Simulation summary

CHGNet 0.3.0 (machine-learned potential) gives the (010) facet of C49 hafnium digermanide (7.4 Å thick film) a surface energy of 0.7 J/m².

DFT-PBEsol gives the (101) surface of Hf2Si (space group I4/mcm) (14.0 Å film) (remark: doubtful: it includes the strain energy of another functional's geometry) a surface energy of 2.4 J/m².

Measurements on GaAs (F-43m) find a surface energy of 0.76 J/m² ((110) face, fracture surface energy). DFT-PBE gives the (11-20) facet of 2H-gallium monoarsenide (4.1 Å thick film) a surface energy of 0.4 J/m².

DFT-PBEsol gives the (11-20) surface of ZrBeSi (space group P63/mmc) (9.3 Å film) a surface energy of 2.6 J/m².

PET-OMat-S (machine-learned potential) predicts that the (10-10) surface of NiAs-type PtSn (space group P63/mmc) (14.3 Å film) has a surface energy of 0.8 J/m².

MACE-MPA-0+D3(BJ) (machine-learned potential) predicts that the (110) surface of AlSb (space group F-43m) (17.4 Å film) has a surface energy of 0.7 J/m².

DFT-PBEsol predicts that the (010) facet of ditantalum pentoxide (Ta<sub>2</sub>O<sub>5</sub>) (space group Cmmm, no. 65) (13.0 Å thick film) has a surface energy of 0.7 J/m².

DFT-PBEsol gives the (110) facet of W<sub>5</sub>Re<sub>2</sub> (space group C2/m, no. 12) (8.6 Å thick film) a surface energy of 3.7 J/m².